Computed values

We ran r2SCAN on an O atom (bonded to 3 Ga at 1.80 to 1.99 Å) in non-crystalline InGaZnO$_4$ formed by cooling at 270 kelvin per picosecond (defect-free quenched configuration #7) (remark: such values missed their lab check; a learned potential made the glass) and found that its ¹⁷O quadrupole coupling constant (C_Q) is 4.50 MHz and its EFG tensor asymmetry is 0.41.